Calculated properties

compound  space group  case  method  remark  result
Mn₄Se₃S  P4̄3m  lattice fixed to that of Mg₄Se₃S  PBEsol+DMFT  -  largest lasting moment of a d shell in the paramagnet 4.507 μB; largest instantaneous moment of a d shell 4.550 μB
BaRh₂Sn  R3̄m  -  PBEsol+DMFT  -  largest lasting moment of a d shell in the paramagnet 0.085 μB; largest instantaneous moment of a d shell 1.105 μB; mass enhancement of the quasiparticles 1.161
HfTaCr₂C₄  R3̄m  -  PBEsol+DMFT  -  largest lasting moment of a d shell in the paramagnet 0.999 μB; largest instantaneous moment of a d shell 2.120 μB; mass enhancement of the quasiparticles 2.130
MnAuCoGe  F4̄3m  lattice fixed to that of MnRhCoGe  PBEsol+DMFT  -  largest lasting moment of a d shell in the paramagnet 3.439 μB; largest instantaneous moment of a d shell 3.594 μB
TiIr  P4/mmm  -2.4% uniaxial strain along [001]  PBEsol+DMFT  -  largest lasting moment of a d shell in the paramagnet 0.143 μB; largest instantaneous moment of a d shell 1.571 μB; mass enhancement of the quasiparticles 1.128
Cr₂HgN  Pmmn  lattice fixed to that of Cr₂AuN  PBEsol+DMFT  -  largest lasting moment of a d shell in the paramagnet 0.816 μB; largest instantaneous moment of a d shell 2.238 μB; mass enhancement of the quasiparticles 1.743
MoRu2Al6  Fmmm  -  PBEsol+DMFT  -  largest lasting moment of a d shell in the paramagnet 0.334 μB; largest instantaneous moment of a d shell 1.696 μB; mass enhancement of the quasiparticles 1.153
Ba₂RuMgN  P4/mmm  -  PBEsol+DMFT  -  largest lasting moment of a d shell in the paramagnet 0.079 μB; largest instantaneous moment of a d shell 1.490 μB; mass enhancement of the quasiparticles 1.083
TiMoNbO6  P-31c  -  PBEsol+DMFT  not the ground state  largest lasting moment of a d shell in the paramagnet 2.728 μB; largest instantaneous moment of a d shell 2.914 μB
SnNi₃S₄  P4̄3m  -  PBEsol+DMFT  -  largest lasting moment of a d shell in the paramagnet 0.233 μB; largest instantaneous moment of a d shell 1.048 μB; mass enhancement of the quasiparticles 1.620
YPtMn  Pmma  on the lattice of YNiMn  PBEsol+DMFT  -  largest lasting moment of a d shell in the paramagnet 0.406 μB; largest instantaneous moment of a d shell 1.953 μB; mass enhancement of the quasiparticles 1.380
ZrMnPt2  Pmmm  -1% biaxial strain in the (001) plane  PBEsol+DMFT  not the ground state  largest lasting moment of a d shell in the paramagnet 2.908 μB; largest instantaneous moment of a d shell 3.227 μB
Nb₂WTiO₈  Cmmm  -  PBEsol+DMFT  -  largest lasting moment of a d shell in the paramagnet 0.136 μB; largest instantaneous moment of a d shell 1.418 μB; mass enhancement of the quasiparticles 1.083
Hf₃Zr₃PdSb₂  P6̄2m  -  PBEsol+DMFT  -  largest lasting moment of a d shell in the paramagnet 0.014 μB; largest instantaneous moment of a d shell 0.896 μB; mass enhancement of the quasiparticles 1.002
MoVS₃Se  Pm  -  PBEsol+DMFT  -  largest lasting moment of a d shell in the paramagnet 0.265 μB; largest instantaneous moment of a d shell 1.787 μB; mass enhancement of the quasiparticles 1.207
Zr2Al3Ni  R-3m  -  PBEsol+DMFT  -  largest lasting moment of a d shell in the paramagnet 0.087 μB; largest instantaneous moment of a d shell 1.023 μB; mass enhancement of the quasiparticles 1.063